EAM (force field) run on Cu [Fm-3m], -0.8% uniaxial strain along [110] finished: elastic strain energy = 0.313 meV atom⁻¹, uniaxial stress σ (positive in tension) = -1.080 GPa
r2SCAN run on Pb₃Ti₂SnO₉ [P4/mmm], at 6 GPa finished: lattice parameter along the a axis = 3.955 angstrom, c-axis lattice parameter = 11.81 angstrom, mass density = 8.808 g cm⁻³, ⟨dNN⟩ = 2.113 angstrom, d_min(Pb–first shell) = 2.751 angstrom, longest Pb bond length in the first coordination shell = 2.858 angstrom
HSE06 run on 27R-SiC [R3m], +1.5% uniaxial strain along [0001] finished: computed energy band gap = 2.86 eV [experimental value: unstrained SiC (4H, P63mc): band gap = 3.26 eV (indirect)]
PBEsol run on CdHg₄ZnSe₆ [Cm] finished: average of the 4 shortest interatomic distances from the Se site = 2.617 angstrom
RPBE run on Ca₂FeTaO₆ [I4/m] (remark: not the ground state; doubtful: it includes the strain energy of another functional's geometry) finished: enthalpy of formation = -2.62 eV atom⁻¹
PBEsol run on Mg₃Al₂N₄ [C2/c], -1.5% biaxial strain in the (010) plane finished: static relative permittivity = 14.6
optB88-vdW run on tin carbide [P3m1] finished: computed energy band gap = 0.00 eV
AM05 run on LiBiZr₂O₆ [R3] finished: electron effective mass m* = 0.72 m₀